First-principles data

Compound & Symmetry & Case & Method & Result \\
\hline
manganese iron germanide Mn3Fe3Ge2 & #187 & - & DFT-r2SCAN & mean energy for a set of vacant lattice sites 0.92 eV \\
Zr4TiGe3 & I4/mcm & (321) surface & DFT-r2SCAN & surface energy γ 1.83 J/m2 \\